First-principles data

DFT-r2SCAN predicts that Sn interstitial in a-W$_{36}$Si$_{14}$N$_{50}$ (relaxed from the largest voids, mean over sites) (remark: not checked against measurements; a learned potential made the glass; an estimate, as the glass settled further at some sites) has a solution energy referenced to bulk Sn of 1.02 eV.

ωB97M-V/SMD//B3LYP-D4 predicts that the aqueous-phase reaction of the HF$_{2}$⁻ anion with the cyclic silicon nitride cluster SiF$_{2}$NH(SiH$_{2}$NH) that breaks the Si–N bond of SiF$_{2}$-NH (3 further explicit waters, etchant at 1 mol/L, associative path) (remark: this method missed its lab check; rough, as its top isn't a saddle; ωB97M-V's Si-N barriers are far below those from measured etch rates) has an activation free energy at 25 °C (largest rise from the reactants or any earlier minimum) of 26.5 kJ/mol and a log10(k$_{Eyring}$/s⁻¹) per bond at 25 °C with 1 mol/L etchant of 8.2.

ωB97M-V//ωB97X-D3(BJ) gives gaseous WCl5(NMe3) (name: pentachloro(trimethylamine)tungsten) a proportion of W 5d character in the extra electron's orbital in the optimised anion structure of 69 %, a proportion of Cl 3p character in the extra electron's orbital in the optimised anion structure of 27 % and a root-mean-square radius of the excess electron's orbital at the optimized anion geometry of 1.7 Å.

CCSD(T)//ωB97X-D3(BJ) gives the gas-phase ion-pair formation e⁻ + Ta(NtBu)(OH) → Ta(OH)⁻ + NtBu⁺ (rearranged) + e⁻ (remark: not checked against measurements) a thermochemical onset at 0 K of 11.91 eV.

DFT-HSE06 gives Sr on Hf's site next to W on Hf's site in monoclinic HfO2 (P21/c) (charge -2, spin 1, about C1 symmetry, nucleus: Hf with 7 O at 2.06 to 2.26 Å, 3.4 Å from the atom with the most spin) (remark: hardly checked against measurements for such a metal; the isotropic part lacks core polarization) a ¹⁷⁷Hf HFC principal value A$_{ii}$ (lowest in magnitude) of 5.91 MHz, a ¹⁷⁷Hf principal hyperfine coupling constant (middle by magnitude) of 6.36 MHz and a ¹⁷⁷Hf A-tensor eigenvalue of largest magnitude of 6.68 MHz.

PBEsol on r²SCAN geometries gives Ir interstitial in a-MgAl$_{2}$O$_{4}$ (mean over cells' lowest sites) (remark: not checked against measurements; a learned potential made the glass) a charge-state transition level (+3/+1) referenced to the VBM of 0.94 eV and a charge-state transition level (+1/-1) referenced to the VBM of 2.21 eV.

PBEsol on r²SCAN geometries predicts that Re migration by the vacancy mechanism in V2N (P-31m) (on V's site, paired with a vacancy of V, rich limits set by the pure elements or spontaneous vacancies, ignoring other compounds) (remark: the same calculation in r2SCAN missed its lab check; diffusion in real samples may be far faster) has an activation energy of diffusion with equilibrium vacancies, V-rich of 6.04 eV and an activation energy of diffusion with equilibrium vacancies, N-rich of 4.35 eV.

r²SCAN+rVV10 gives the reaction As-Se + H2 → As-H + H-Se of one molecule with one As-Se bond in amorphous As2Se3 (at one 2.52 Å bond picked for a low product, with the attacked As bonded to 3 Se, and the leaving Se to 2 As at an angle of 87° to the bond, in the product) (remark: a learned potential made the glass) a net atomic charge on the attacked As (Bader) of 0.56 e, a net Bader charge on the departing Se of -0.18 e, an atoms-in-molecules (AIM) net charge of the molecule's attacking hydrogen of -0.20 e and a partial charge (Bader) on the transferred H of -0.01 e.